When monoclinic Ba2Cu2STeSe [Cm, #8] is calculated with LC-ωPBE (remark: doubtful: it includes the strain energy of another functional's geometry), the formation energy referenced to the C2/m phases of Ba$_2$Cu$_2$SSe$_2$ and Ba$_2$Cu$_2$STe$_2$ is 7.708 meV atom⁻¹.